Simulation summary

O vacancy close to the interface of a HfO$_{2}$/SiO$_{2}$ gate stack on Si$_{0.75}$Ge$_{0.25}$(001) biaxially strained to match Si, 2.6 Å into the amorphous SiO2 from interface 1, the upper (001) face of Si0.75Ge0.25 against SiO2, total charge 0, reaction: among the atoms of Si-Si + HF, a step that breaks F-H and forms Hf-O, O-Hf, Si-H and Si-F; r2SCAN+rVV10 (remark: one path at one site in one model; not checked against measurements); final-state energy relative to the isolated neutral site and gas-phase HF -3.65 eV
regular silicon–oxygen bond near the interface of monoclinic HfO$_{2}$(001) on amorphous SiO$_{2}$, 0.6 Å into the amorphous SiO2 from interface 1, total charge 0, reaction: Si-O + HF → Si-F + H-O; r²SCAN (remark: one path at one site in one model; the bonds that change differ from those named; an end point may not be fully relaxed; the path dips below its end; not checked against measurements); final-state energy relative to the isolated neutral site and gas-phase HF 0.19 eV